{"formula": "Nb3S3TeSe2", "case": "2D slab", "xc": "LDA", "remark": "doubtful: the cell and its end members may not have kept one structure", "mixing energy relative to isostructural NbSSe and NbSTe sheets [meV atom⁻¹]": -3.538}